Computed values

clean Co(0001), reaction Mo(NMe2)4 → C8H23MoN4* + H* (by C-H scission; Mo(NMe2)4 = tetrakis(dimethylamido)molybdenum), 0.84 nm² of surface per supercell / optB88-vdW//r²SCAN+rVV10 (remark: r2SCAN+rVV10 missed its lab check on barriers; crowded by its periodic images) / activation energy from the adsorbed state: 0.71 eV / transition-state energy relative to the separated reactants: -1.99 eV
bond-breaking step that turns adsorbed CH₃CHCHC into adsorbed CH₃CCHC plus hydrogen adatom on Al/Ir-terminated IrAl(110) / harmonic transition-state theory on RPBE//rev-vdW-DF2 / log10 k_fwd (s⁻¹) at 200 °C: 4.3 / log10 k_fwd (s⁻¹) at 300 °C: 5.9 / log10 k_fwd (s⁻¹) at 400 °C: 7.0 / log10(k_rev/s⁻¹) at 300 °C, per site at unit coverages: 2.5
gaseous MoBr(CO)4, name: bromotetracarbonylmolybdenum / ωB97M-V//ωB97X-D3(BJ) / energy of the optimised anion relative to the vertically formed anion: -0.33 eV
AlN(0001) with θ(NH₂) = 0.75 and θ(NH₃) = 0.25 per top-layer Al atom, reaction N-H* + Mo(NtBu)2(NMe2)2 → N-Mo(NtBu)2(NMe2)* + HNMe2 (Mo(NtBu)2(NMe2)2 = bis(tert-butylimido)bis(dimethylamido)molybdenum), 1.00 nm² of surface per supercell / r²SCAN+rVV10 (remark: the polar slab has an unscreened field) / Bader partial charge on the reacting Mo atom in the transition-state structure: 2.26 e
vacant O site near the boundary between non-crystalline SiO₂ and non-crystalline InGaZnO₄ (model 2), 0.5 Å into the amorphous InGaZnO4 from interface 2, total charge 0, reaction: among the atoms of the O vacancy + H2, a step that breaks In-Si, Zn-O and H-H and forms In-O, In-O, In-O, In-H, Zn-O, Zn-O and Si-H / HSE (remark: one path at one site in one model; a more direct path may be much lower; not checked against measurements) / forward barrier height: 1.22 eV / reverse barrier: 2.15 eV
clean Cu(111), surface Cu atom (bonded to 9 Cu, and to Cl of the adsorbate; level with the adsorbate-free surface's top heavy atom; one of 6 alike) beside reacted SOCl2 (split into OS (on Cu) and 2 × Cl (on Cu)), surface concentration Γ = 1.14 nm⁻² / r²SCAN+rVV10 (remark: other products may be lower) / length of the shortest copper–copper bond: 2.47 Å / longest Cu–Cu bond length: 2.57 Å / copper–chlorine bond distance to the adsorbate: 2.33 Å
amorphous In-Ga-Zn oxide (In:Ga:Zn = 1:2:1), In atom (bonded to 6 O; 2.91 Å from the defect) at interstitial H (charge +1; as a hydroxyl; nearest metals In at 2.7 Å, Ga at 2.9 Å, In at 2.9 Å, Ga at 3.2 Å and Ga at 3.3 Å) / r²SCAN (remark: not checked against measurements; a learned potential made the glass; includes a lasting rearrangement of the glass; without the cell's charged background, about 0.2 eV higher per unit of positive charge; with the core hole its sign may differ) / initial-state In 1s core-level shift (CLS) from the mean In binding energy in the defect-free film: -0.47 eV / In 1s binding energy shift in the initial-state approximation, relative to the same atom without the defect: 0.27 eV
β-Si₃N₄, complex formed by substitutional O on the N site and a Si-on-N antisite defect (O_N–Si_N), net charge 0, at the N lattice position having 3 Si atoms 1.73 to 1.74 Å away / r²SCAN (remark: such values missed their lab check) / N 1s XPS binding energy shift from the pristine host (initial-state approximation, one atom 2.6 Å away from the defect center): -0.31 eV / N 1s XPS binding energy shift from the pristine host (initial-state approximation, one atom 2.7 Å away from the defect center): 0.26 eV / N 1s XPS binding energy shift from the pristine host (initial-state approximation, one atom 3.2 Å away from the defect center): 0.27 eV / nitrogen 1s initial-state core-level shift (CLS) in binding energy with respect to the pristine crystal, for the one atom with the lower value among 2 inequivalent types 3.3 Å from the center of the defect: -0.25 eV / initial-state ΔE_B(N 1s) w.r.t. perfect crystal (one atom at r = 3.3 Å from defect center, higher-valued of 2 site types at this r): -0.03 eV / nitrogen 1s initial-state core-level shift (CLS) in binding energy with respect to the pristine crystal, for the one atom with the lower value among 2 inequivalent types 3.8 Å from the center of the defect: -0.25 eV
the gas-phase dissociative ionization e⁻ + HfF3(NH2) → HfF2(NH2) + F⁺ + 2 e⁻ / PBE0-D3(BJ)//ωB97X-D3(BJ) (remark: not checked against measurements) / thermochemical threshold at 0 K: 24.17 eV
InGaZnO₄ (amorphous, low density, 5.53 g/cm³), O atom (neighbours Ga at 1.87 Å (which has 5 O), In at 2.06 Å (5 O), In at 2.22 Å (5 O); 2.8 Å from the defect) at an O vacancy holding two H (charge 0; as two H on metals; the missing O was bonded to 1 In and 2 Ga; nearest metals Ga at 1.6 Å, In at 2.2 Å, Ga at 2.5 Å, Zn at 2.9 Å and Ga at 3.6 Å) / HSE06 on r²SCAN geometries (remark: such values missed their lab check; a learned potential made the glass) / nuclear quadrupole coupling constant C_Q of ¹⁷O: 4.33 MHz / asymmetry parameter of the nuclear quadrupole interaction: 0.57
the reaction HCOOH* → HCO* + OH* on Ru(10-15) precovered with 0.6 cymene per nm², 1.69 nm² cell, cymene: p-cymene / harmonic transition-state theory on RPBE//rev-vdW-DF2 (remark: the search may have missed a lower arrangement of the layer) / log10(k_rev/s⁻¹) at 300 °C, per site at unit coverages: 1.0
amorphous SiO2 with 4.1 OH per nm², full inhibitor layer of FC6H4NH2 (bound by FC6H4NH2 + OH* → C6H5NF* + H2O), 1.45 nm² cell, 3.4 molecules per nm² / optB88-vdW//r²SCAN+rVV10 (remark: r2SCAN+rVV10 missed its lab check on layers' densities and losses; one patch of a glass that a learned potential made; the full layer is unfavourable at 200 °C and 100 Pa; the slab has a lower form; this layer may not form) / reaction energy per molecule, averaged over the layer: 0.02 eV / reaction energy for returning the most weakly bound molecule to the layer: 0.13 eV
stack of α-In2Se3-type In2S3 (fourfold side down), α-In2Se3-type In2S3 (fourfold side up) and α-In2Se3-type In2S3 (fourfold side down) (bottom to top) in AbBcA BcAaB AbBcA stacking, anion positions in capital letters, lowest atomic plane first / LDA (remark: not checked against measurements) / difference in mean electrostatic potential at the atomic sites (layer 2 minus layer 1, counted from the bottom): 5.0 mV / difference in mean electrostatic potential at the atomic sites (layer 3 minus layer 2, counted from the bottom): -22.2 mV
SiCN model cluster Si(NH₂)₃-NHSi(CH₃)₃ at the second transition state of its silicon–nitrogen bond scission by HF in aqueous medium, 3 further explicit waters, etchant at 1 mol/L, associative path; at this point: H transfer / B3LYP-D4/C-PCM / Si-N bond distance (bond to the leaving group): 1.825 Å / imaginary frequency magnitude: 715 cm-1
single W atom adsorbed on a suspended 2H-MoSe₂ monolayer / rev-vdW-DF2 (remark: the same atoms are lower as another defect; such values missed their lab check) / trap level E_t − E_v (0/−): 1.29 eV / trap depth E_c − E_t (0/−): 0.21 eV / (0/-1) transition level referenced to vacuum: -4.25 eV
diffusion of the Al self-interstitial along the coincidence interface of RuAl(110) with Ta-terminated WC-type TaN(0001), 6:10 heterointerface supercell, azimuthal angle 24.7°, misfit strain of 1.6% and -0.5% accommodated in TaN / RPBE (remark: the same calculation in r2SCAN missed its lab check; an idealized interface; the defect's lowest form includes an antisite, and might come apart) / ΔE_seg (reference: same defect in bulk RuAl, negative = segregation favored): -1.48 eV
gaseous HfCl(OMe)3, name: chlorotrimethoxohafnium / r²SCAN-D4//ωB97X-D3(BJ) (remark: not checked against measurements) / vertical ionization energy: 9.14 eV / AIE: 9.24 eV
PtAl in No. 198, random substitution of aluminum by platinum, 6.2 defects per 100 lattice sites, i.e. 12% of the Al sublattice / GGA-PBEsol / root-mean-square displacement of atoms from their ideal lattice positions: 0.14 Å / largest principal strain against the perfect crystal at equal volume (in any cell, uncertain by up to 2 points): 1.0 %
fluorinated β-phase Ga₂O₃(010) with 11.6 F per square nanometre, reaction Ga* + 3 F* + 2 Al(CH3)3(g) → Ga vacancy + GaF(CH3)2(g) + 2 AlF(CH3)2(g) at a top Ga atom (originally bonded to 3 F and 2 O), periodic surface cell, 1.37 nm² in area / RPBE//r²SCAN+rVV10 (remark: r2SCAN+rVV10 missed its lab check on which materials etch; the surface is metastable, as it has a lower form) / ΔE_rxn per atom removed (overall reaction): -0.40 eV
the gas-phase dissociation CF2ClI → CF2Cl + I / CCSD(T)//ωB97X-D3(BJ) (remark: not checked against measurements) / BDE(0 K): 2.05 eV
w-GaN:Sc with Sc at 16.7% of cation sites, (0001) film, +3% biaxial strain, Ga₄₀Sc₈N₄₈ SQS cell, homogeneous polarization switching via the h-BN-like structure / r²SCAN (remark: the same calculation in r2SCAN+rVV10 missed its lab check; real films switch at far lower fields) / theoretical intrinsic coercivity from the steepest slope of the polarization-reversal path, forward: 25.3 MV/cm / theoretical intrinsic coercivity from the steepest slope of the polarization-reversal path, backward: 25.4 MV/cm
pair of neutral Zr and Re atoms in vacuum, lowest electronic state identified / scalar-relativistic r²SCAN / HOMO level at 0.8 Å separation: -2.41 eV / HOMO level at 0.9 Å separation: -2.69 eV / HOMO level at 1 Å separation: -2.80 eV / HOMO level at 1.1 Å separation: -2.83 eV / HOMO level at 1.2 Å separation: -2.89 eV / HOMO level at 1.3 Å separation: -3.01 eV
gaseous Fe(CO)2(NO), name: dicarbonyl(nitrosyl)iron / PBE0-D3(BJ)//ωB97X-D3(BJ) (remark: not checked against measurements) / vertical ionization energy: 7.79 eV / AIE: 7.28 eV / vertical electron affinity (VEA): 1.47 eV
CH₃C(O)CHCCH_ads on molybdenum (321) / rev-vdW-DF2 (remark: this method missed its lab check) / energy of formation from CH₄(g), H₂O(g) and H₂(g): 2.52 eV